DFT results

DFT (r2SCAN) predicts that Ga7Cu5Ba (space group Imm2, #44) has an interband ε2 at 0.5 eV of 89, an interband ε2 at 0.75 eV of 59, an interband ε2 at 1 eV of 56, an interband ε2 at 1.25 eV of 48, an interband ε2 at 1.5 eV of 42 and an interband ε2 at 2 eV of 30.
DFT (r2SCAN) gives Pd6LaSi6 (space group Ibam, #72) an interband ε2 at 3 eV of 15 and an interband ε2 at 5 eV of 8.8.
DFT (r2SCAN) gives FeMnCr2 (space group Pmmm, #47) an interband ε2 at 0.5 eV of 29, an interband ε2 at 0.75 eV of 26, an interband ε2 at 1 eV of 20, an interband ε2 at 1.25 eV of 20, an interband ε2 at 1.5 eV of 21 and an interband ε2 at 2 eV of 24.
DFT (r2SCAN) predicts that Al4Zn3CuLa2 (space group P-4m2, #115) has an interband ε2 at 0.5 eV of 43, an interband ε2 at 0.75 eV of 25, an interband ε2 at 1 eV of 24, an interband ε2 at 1.25 eV of 24, an interband ε2 at 1.5 eV of 25 and an interband ε2 at 2 eV of 22.
DFT (r2SCAN) gives Pt3Ni2Nb3 (space group Immm, #71) an interband ε2 at 0.5 eV of 85, an interband ε2 at 0.75 eV of 52, an interband ε2 at 1 eV of 50, an interband ε2 at 1.25 eV of 41, an interband ε2 at 1.5 eV of 36 and an interband ε2 at 2 eV of 33.
DFT (r2SCAN) gives MgPd6Au2 (space group C2/m) an interband ε2 at 3 eV of 10 and an interband ε2 at 5 eV of 5.0.
DFT (r2SCAN) gives Y2Pd4Ga5 (space group Fmmm) an interband ε2 at 0.5 eV of 68, an interband ε2 at 0.75 eV of 49, an interband ε2 at 1 eV of 38, an interband ε2 at 1.25 eV of 31, an interband ε2 at 1.5 eV of 26 and an interband ε2 at 2 eV of 17.
DFT (r2SCAN) predicts that GaPtSr (space group Pnma, #62) has an interband ε2 at 3 eV of 11 and an interband ε2 at 5 eV of 5.3.
DFT (r2SCAN) gives SnBa2Ge2 (space group Cmmm, #65) an interband ε2 at 3 eV of 11 and an interband ε2 at 5 eV of 6.3.
DFT (r2SCAN) gives YScSeS (space group R3m) an interband ε2 at 0.5 eV of 52, an interband ε2 at 0.75 eV of 58, an interband ε2 at 1 eV of 31, an interband ε2 at 1.25 eV of 21, an interband ε2 at 1.5 eV of 18 and an interband ε2 at 2 eV of 11.
DFT (r2SCAN) predicts that InThH (space group Cmcm, #63) has an interband ε2 at 3 eV of 12 and an interband ε2 at 5 eV of 7.9.
DFT (r2SCAN) predicts that In3Zn3Hf2 (space group Pmmm, #47) has an interband ε2 at 3 eV of 19 and an interband ε2 at 5 eV of 13.
DFT (r2SCAN) gives Ga4AgCu (space group P4/mmm, #123) an interband ε2 at 0.5 eV of 57, an interband ε2 at 0.75 eV of 40, an interband ε2 at 1 eV of 53, an interband ε2 at 1.25 eV of 38, an interband ε2 at 1.5 eV of 30 and an interband ε2 at 2 eV of 33.
DFT (r2SCAN) predicts that Ni2RuRh2 (space group P-3m1) has an interband ε2 at 3 eV of 15 and an interband ε2 at 5 eV of 4.6.
DFT (r2SCAN) gives CuPt2Ni (space group R-3m, #166) an interband ε2 at 0.5 eV of 78, an interband ε2 at 0.75 eV of 53, an interband ε2 at 1 eV of 39, an interband ε2 at 1.25 eV of 32, an interband ε2 at 1.5 eV of 23 and an interband ε2 at 2 eV of 19.
DFT (r2SCAN) gives PtRh6Ru (space group P4/mmm, #123) an interband ε2 at 0.5 eV of 222, an interband ε2 at 0.75 eV of 116, an interband ε2 at 1 eV of 69, an interband ε2 at 1.25 eV of 54, an interband ε2 at 1.5 eV of 47 and an interband ε2 at 2 eV of 31.